OH-terminated amorphous SiO2 (4.1 OH nm⁻²), band of the skeletal bend at N bonded to two C and Hf (mixed with the skeletal bend at Hf bonded to N and four O; one mode per cell) at the reacting site after the step O-H* + (O)2Hf(NEtMe)2* → (O)3Hf(NEtMe)* + HNEtMe (earlier: Hf(NEtMe)4 binds at O-H and loses NEtMe as HNEtMe, then the grafted group loses NEtMe as HNEtMe to another O-H), A_cell = 1.5 nm² by r2SCAN+rVV10 (remark: such values missed their lab check in r2SCAN+rVV10; one small patch, and a learned potential made the glass; the product may have lower forms) → harmonic normal-mode frequency 431 1/cm, ω_harm (D in place of H) 385 1/cm